Computed values

According to DFT-PBEsol, RbFeCl3 in P63/mmc has a magnetization M of 0.80 μB per atom.

According to HSE06@PBE, Bi1 F6 K1 in P4₂/mcm (at 2 GPa) has a calculated bandgap of 5.25 eV.

According to MACE-MPA-0 (machine-learned potential), Mo1 Ta2 Zr1 in P2/m (at 10 GPa) has a V/N of 17.7 Å^3/atom.

According to HSE03, epsilon-LiV₂O₅ has a highest spin magnetic moment among all atomic sites of 0.405 μB.

At the GW (G₀W₀@PBEsol) level, N2 Si1 Zn1 in R3m shows a calculated direct gap Eg,dir of 2.014 eV.

According to DFT-r2SCAN, C1 N1 Ru1 Ta1 in P6₃mc has a V/N of 12.6 Å^3/atom.

According to GW (G₀W₀@PBE), Ge1 Si3 in R3m (-1% biaxial strain in the (0001) plane) has a calculated bandgap of 0.98 eV.

In the lab, O3 Sr1 Zr1 (Pnma) shows a density of 5.48 g/cm³. According to DFT-PBE, O3 Sr1 Zr1 in Amm2 has a density of 5.156 g/cm^3, a mean nearest-neighbor separation of 2.168 Å, a lattice parameter along the a axis of 4.164 Å, a unit-cell edge length b of 5.889 Å, a unit-cell parameter c of 5.959 Å and a ⟨dNN⟩ (Sr site, 5-fold coordination) of 2.743 Å.